Simulation summary

crystal; space group; system; theory; remark; average electron effective mass [m_e]; experimental value
triclinic C8H7ClO2Ru; P-1; -; rVV10; doubtful: the cell isn't fully relaxed; 2.82; -
trigonal PoSbBr; P3m1; -; rev-vdW-DF2; doubtful: the gap is so narrow that the bands may be inverted; 0.08; -
In5Br4I; C2/m; +2.4% shear strain between [001] and [010]; PBEsol; doubtful; 0.22; -
hexagonal zinc selenide; -; +3% [11-20] uniaxial strain; HSE06; -; 0.13; unstrained ZnSe (F-43m): electron mass 0.14 m_e (298 K)
orthorhombic ScCN2F; Cmcm; -; r2SCAN+SOC; -; 0.56; -
rhombohedral BePb3Te3S; R3m; -; TPSS; -; 0.99; -
monoclinic C5H10N2O5; C2/c; at 0.5 GPa; vdW-DF2; -; 7.32; -
triclinic C10H8Cl2F2N2Pt; P-1; at 1 GPa; LDA; -; 1.97; -
wurtzite ZnTe; P63mc; -2.4% biaxial strain in the (10-10) plane; LDA; doubtful: the result may owe much to the strain of another method's geometry; 0.08; unstrained ZnTe (cubic (Td), F-43m): electron mass 0.12 m_e (single crystal)
KBaAs; F-43m; on the lattice of KBaSb; r2SCAN; -; 0.23; -
trigonal RbKPb2Sb2; P3m1; -; r2SCAN; doubtful; 0.47; -
Sr2TeI2; R-3m; -; r2SCAN+D3(BJ); -; 0.63; -
monoclinic AlNbO4; C2/m; +0.75% uniaxial strain along [010]; WC; -; 1.24; -
α-cristobalite GeO2; P41212; +0.8% biaxial strain in the (100) plane; PBEsol; -; 0.45; -
CsCl-type CsBr; Pm-3m; -2.4% biaxial strain in the (110) plane; EV93; -; 0.38; -
triclinic C9H5F3MoO3; P1; at 4 GPa; optB86b-vdW; doubtful; 7.49; -
Ba3SnO5; P-43m; on the lattice of Ba3GeO5; PBEsol; -; 0.43; -
rhombohedral NaLi2Rh3S6; R-3; -0.8% [0001] uniaxial strain; HSE06; -; 0.56; -
HoCsSe2; R-3m; -; HSE06; -; 0.43; -
monoclinic C6H6S6; P21/c; at 6 GPa; TASK; -; 1.39; -
Li2CrBr4; C2/m; +1.6% biaxial strain in the (010) plane; PBEsol; -; 1.18; -
monoclinic Se2S; P21; -; r2SCAN+D3(BJ); doubtful; 0.47; -
rhombohedral SrBi2TiO6; R3; -; HSE06; -; 1.08; -
monoclinic Al8C2S7O; Cm; (010)-plane biaxial strain: +0.75%; PBEsol; -; 0.32; -